Simulation summary

As measured, unstrained MgSiO3 (enstatite, Pbca) has a static permittivity of 8 (typical rounded value, at MHz to GHz).
Q: What does DFT (r2SCAN) give for MgSiO$_{3}$ post-perovskite (uniaxially strained by -1% along [010])?
A: The static k value is 13.7.